DFT results

compound & system & method & remark & result \\
\hline
α-cristobalite SiO$_{2}$(101) surface with 4.9 single silanol groups per nm² & C atom (in C3H7Cl3MoO; bonded to 3 H and C; one of 2 alike) of the adsorbed product of the step O-MoCl4* + iPrOH → O-MoCl3(OiPr)* + HCl (earlier: MoCl5 binds at O-H and loses Cl as HCl), adsorbed at a surface density of 0.61 × 10¹⁴ per cm² & r²SCAN ΔSCF on r²SCAN+rVV10 geometries & not checked against measurements; the product may have lower forms & C 1s CLS referenced to C bonded to 3 H and C in the free iPrOH molecule, mean of 2 such atoms -0.19 eV; initial-state part of the C 1s shift (relative to C bonded to 3 H and C in gaseous iPrOH, a mean over 2 such atoms) 0.72 eV; final-state (screening) part of the C 1s shift (relative to C bonded to 3 H and C in gaseous iPrOH, a mean over 2 such atoms) -0.91 eV \\
F-terminated monoclinic HfO$_{2}$(001) (7.6 bridging F/nm²) & C atom (bonded to 3 H and N; one of 6 alike) of intact adsorbed HfCp(NMe2)3, adsorbed at a surface density of 0.95 × 10¹⁴ per cm² & PBEsol ΔSCF on r²SCAN+rVV10 geometries & not checked against measurements; one of several forms of this termination; the surface is metastable, as it has a lower form & XPS C 1s chemical shift referenced to C bonded to 3 H and one N in gaseous tris(dimethylamido)cyclopentadienylhafnium -0.06 eV \\
bare α-Al$_{2}$O$_{3}$ (0001) substrate & C atom (in C11H10Co2O5; bonded to 2 C and 2 Co) of the adsorbed product of the step CCTBA → CO* + C11H10Co2O5* (CCTBA dissociates at its Co-C bond), adsorbed at a surface density of 0.73 × 10¹⁴ per cm² & HSE06 ΔSCF on r²SCAN+rVV10 geometries & not checked against measurements; the product may have lower forms & core-level C 1s binding-energy shift (relative to C bonded to 2 C and 2 Co in gaseous CCTBA) -0.56 eV \\
O-covered Ir(111) (0.25 ML, fcc sites, 2×2) & C atom (bonded to 3 F and C; one of 2 alike) of intact adsorbed hexafluoroacetylacetone (enol), adsorbed at a surface density of 0.98 × 10¹⁴ per cm² & r²SCAN ΔSCF on r²SCAN+rVV10 geometries & not checked against measurements; a bond of the surface opens & core-level C 1s binding-energy shift (relative to C bonded to 3 F and C in gaseous Hhfac, a mean over 2 such atoms, after adding the adsorbate-free surface's work function) -1.76 eV; initial-state part of the C 1s shift (relative to C bonded to 3 F and C in gaseous Hhfac, a mean over 2 such atoms, after adding the adsorbate-free surface's work function) 0.10 eV; final-state (screening) part of the C 1s shift (relative to C bonded to 3 F and C in gaseous Hhfac, a mean over 2 such atoms, after adding the adsorbate-free surface's work function) -1.86 eV \\
Ru(0001), with a quarter layer of O in hcp hollows (2×2) & C atom (bonded to 3 H and Pt; C-Pt 2.14 Å) of intact adsorbed Pt(MeCp)Me3, coverage 0.99 per nm² & RPBE ΔSCF on r²SCAN+rVV10 geometries & not checked against measurements; partly dissociated, with a bond stretched by over 18% & C 1s XPS chemical shift vs. C bonded to 3 H and Pt in gas-phase (MeCp)PtMe3 (adsorbate-free surface work function added) -0.87 eV \\
bare β-Si3N4(0001) & C atom (bonded to 3 H and C; C-C 1.52 Å) of intact adsorbed GaEt3, coverage 0.67 per nm² & HSE06 ΔSCF on r²SCAN+rVV10 geometries & not checked against measurements; the surface is metastable, as it has a lower form; partly dissociated, with a bond stretched by over 18%; at best metastable, as a reacted form is lower & C 1s XPS chemical shift vs. C bonded to 3 H and one C in gaseous TEGa 0.56 eV \\
bare θ-TaN(0001), ending in Ta & C atom (in C4H12NSi; bonded to 3 H and N; C-N 1.47 Å) of reacted SiMe2(NMe2)2 (split into C4H12NSi (on Ta) and C2H6N (on Ta)), coverage 1.12 per nm² & r²SCAN ΔSCF on r²SCAN+rVV10 geometries & not checked against measurements; the surface is metastable, as it has a lower form; other products may be lower & work-function-corrected C 1s BE shift (adsorbate-free surface Φ added) relative to C bonded to 3 H and N in gas-phase Me2Si(NMe2)2 -0.30 eV; initial-state part of the C 1s shift (relative to C bonded to 3 H and N in gaseous SiMe2(NMe2)2, after adding the adsorbate-free surface's work function) 2.03 eV; final-state (screening) part of the C 1s shift (relative to C bonded to 3 H and N in gaseous SiMe2(NMe2)2, after adding the adsorbate-free surface's work function) -2.33 eV \\
hydroxylated m-ZrO$_{2}$($\bar{1}$11) at a bridging OH coverage of 4.5 nm⁻² & C atom (bonded to H, 2 C and Ru; one of 7 alike) of intact adsorbed Ru(EtCp)2, adsorbed at a surface density of 0.75 × 10¹⁴ per cm² & r²SCAN ΔSCF on r²SCAN+rVV10 geometries & not checked against measurements & core-level C 1s binding-energy shift (relative to C bonded to H, 2 C and Ru in gaseous Ru(EtCp)2, a mean over 7 such atoms) -0.46 eV; initial-state part of the C 1s shift (relative to C bonded to H, 2 C and Ru in gaseous Ru(EtCp)2, a mean over 7 such atoms) 0.44 eV; final-state (screening) part of the C 1s shift (relative to C bonded to H, 2 C and Ru in gaseous Ru(EtCp)2, a mean over 7 such atoms) -0.90 eV \\
hydroxylated anatase TiO$_{2}$ (001) facet with 4.7 singly coordinated OH groups per nm² & C atom (bonded to H, 2 C and Hf; one of 5 alike) of intact adsorbed HfCp(NMe2)3, adsorbed at a surface density of 0.78 × 10¹⁴ per cm² & r²SCAN ΔSCF on r²SCAN+rVV10 geometries & not checked against measurements; the real surface's full reconstruction is left out; at best metastable, as a reacted form is lower & C 1s XPS chemical shift vs. C bonded to H, 2 C and Hf in the free HfCp(NMe2)3 molecule 0.28 eV; initial-state part of the C 1s shift (relative to C bonded to H, 2 C and Hf in gaseous HfCp(NMe2)3) 1.16 eV; screening contribution to the C 1s CLS vs. C bonded to H, 2 C and Hf in gas-phase CpHf(NMe2)3 -0.88 eV \\